Calculated properties

Cd4HgZnTe6 (cadmium mercury zinc telluride) [#146], Bi substituting for Te (next to 4 Cd), on 1 of 12 sublattice sites; PBE0; theoretical gap between filled and empty levels: 0.000 eV
intermetallic SrPtGa [#187], (11-20) surface plane, 10.8 Å thick; optB88-vdW (remark: doubtful: it includes the strain energy of another functional's geometry); surface energy: 0.95 J/m2
In4GaAl3N8 (indium gallium aluminum nitride) [#6], Cd substituting for In (site 2 of 4), on 1 of 8 sublattice sites; r2SCAN+rVV10; theoretical widest gap near the Fermi level: 1.293 eV; theoretical gap between filled and empty levels: 0.000 eV
HfZr5Al2N2 (hafnium zirconium aluminum nitride) [#38]; PET-OMAD-S (machine-learned potential); shear modulus (Hill average): 76.47 GPa; Young's modulus (Hill average): 190.8 GPa; highest zone-centre vibration of the computed cell: 523.9 cm⁻¹; energy of mixing from Hf3AlN and Zr3AlN in the Cmcm structure: 1.011 meV/atom; Poisson's ratio (Hill average): 0.248; longitudinal speed of sound in a polycrystal: 5.700 km/s